Within HSE06+D3, C5H10N2Se2 (space group C2/c) is found to have a theoretical band gap of 3.72 eV.